Computed values

Crystal & Space group & Case & Method & Remark & Result \\
\hline
C2 Mo1 Ti1(10$\bar{1}$0) slab & #166 & 3.5 Å film & DFT-HSE06 & - & density of states N(E) averaged over approximately E$_{F}$ ± 0.2 eV 0.287 states/eV per atom \\
Cs2 Cu3 F12 Hf1 & #166 & Cu$_\text{i}^{0}$ center, 36-atom cell, from the pure elements & DFT-PBEsol & not the ground state & ΔE$_{f}$ 0.72 eV \\
Br6 Ca1 Th1 & #51 & 2D sheet, 1 layer & r2SCAN+D3(BJ) & doubtful: a label or description may not fit the structure that was computed & E$_{vac}$ − E$_{CBM}$ 4.14 eV \\
Rh5 Ti1(1 0 0) slab & #65 & 7.6 Å film & r2SCAN+D3(BJ) & - & density of states N(E) averaged over approximately E$_{F}$ ± 0.2 eV 1.244 states/eV per atom \\